Calculated properties

formula	symmetry	method	computed bandgap energy [eV]
Sr(OH)I	Pnma	HSE06	4.9